Within r2SCAN, Ni2AuGa (space group P4/mmm) is found to have an ε″ (interband, 0.5 eV) of 31, an ε″ (interband, 0.75 eV) of 48, an ε″ (interband, 1 eV) of 86, an ε″ (interband, 1.25 eV) of 69, an ε″ (interband, 1.5 eV) of 38 and an ε″ (interband, 2 eV) of 20.
RhZn5 (space group No. 189) was studied in r2SCAN, where its ε″ (interband, 0.5 eV) equals 50, its ε″ (interband, 0.75 eV) equals 49, its ε″ (interband, 1 eV) equals 36, its ε″ (interband, 1.25 eV) equals 19, its ε″ (interband, 1.5 eV) equals 17 and its ε″ (interband, 2 eV) equals 12.
SrAu2Zn3 (space group No. 12) was studied in r2SCAN, where its ε″ (interband, 3 eV) equals 5.5 and its ε″ (interband, 5 eV) equals 4.2.
ScW2Tc3 (space group P4/mmm) was studied in r2SCAN, where its ε″ (interband, 3 eV) equals 29 and its ε″ (interband, 5 eV) equals 18.
RhCu2Zn (space group No. 119) was studied in r2SCAN, where its ε″ (interband, 0.5 eV) equals 24, its ε″ (interband, 0.75 eV) equals 21, its ε″ (interband, 1 eV) equals 27, its ε″ (interband, 1.25 eV) equals 23, its ε″ (interband, 1.5 eV) equals 22 and its ε″ (interband, 2 eV) equals 18.
Within r2SCAN, LaPdSn3 (space group No. 31) is found to have an ε″ (interband, 3 eV) of 14 and an ε″ (interband, 5 eV) of 7.4.
BaRhIrGa2 (space group No. 119) was studied in r2SCAN, where its ε″ (interband, 3 eV) equals 9.8 and its ε″ (interband, 5 eV) equals 6.4.
SrAu5Si2Bi (space group No. 123) was studied in r2SCAN, where its ε″ (interband, 3 eV) equals 9.9 and its ε″ (interband, 5 eV) equals 5.5.
Within r2SCAN, Fe3Al13 (space group R3c) is found to have an ε″ (interband, 3 eV) of 27 and an ε″ (interband, 5 eV) of 11.
Within r2SCAN, CaNiZn (space group No. 12) is found to have an ε″ (interband, 3 eV) of 8.6 and an ε″ (interband, 5 eV) of 3.4.
Within r2SCAN, BaFeAsO (space group P4/nmm) is found to have an ε″ (interband, 3 eV) of 4.7 and an ε″ (interband, 5 eV) of 3.8.
NiBi2 (space group No. 62) was studied in r²SCAN+rVV10, where its ε″ (interband, 0.5 eV) equals 80, its ε″ (interband, 0.75 eV) equals 55, its ε″ (interband, 1 eV) equals 50, its ε″ (interband, 1.25 eV) equals 42, its ε″ (interband, 1.5 eV) equals 36 and its ε″ (interband, 2 eV) equals 27.
Within r2SCAN, DyRu2P2 (space group No. 139) is found to have an ε″ (interband, 3 eV) of 12 and an ε″ (interband, 5 eV) of 11.
Within r2SCAN, Ti2Pt9Ga (space group P4/mmm) is found to have an ε″ (interband, 3 eV) of 27 and an ε″ (interband, 5 eV) of 7.1.
Within r2SCAN, Ni5IrZn6 (space group No. 65) is found to have an ε″ (interband, 3 eV) of 7.7 and an ε″ (interband, 5 eV) of 9.4.
Within r2SCAN, HfNbIr2 (space group No. 123) is found to have an ε″ (interband, 3 eV) of 24 and an ε″ (interband, 5 eV) of 14.